First-principles data

Calculations on LiRu2CuO6 [R32] with AM05 yield an electronic DOS in a window of about ±0.2 eV centered on the Fermi energy of 0.661 states/eV per atom.

With DFT-PBE, we obtain for S2ScSi2V [P4mm] an electronic DOS in a window of about ±0.2 eV centered on the Fermi energy of 0.477 states/eV per atom.